Formula & Space group & Method & Shear modulus [GPa] & Young's modulus [GPa] \\
\hline
HfCo2B2 & I4/mmm & r²SCAN & 181 & 441 \\
In8SeS5Cl6 & Cm & r²SCAN+rVV10 & 12 & 30 \\
KSiON & Cmce & r²SCAN & 28 & 70 \\
SrCu2O4 & I41/a & r²SCAN & 48 & 126 \\
Ca2AgCd3As4 & P-3m1 & r²SCAN & 26 & 68 \\
Zr2CdO & P63/mmc & r²SCAN & 60 & 155 \\
TiSiP2TeO12 & P-1 & r²SCAN+U+rVV10 & 48 & 114 \\
NaRh5P3 & Pnma & r²SCAN & 65 & 174 \\